Computed values

crystal; symmetry; theory; theoretical energy band gap [eV]
UAu₂; Cmcm; DFT-r2SCAN; 0.0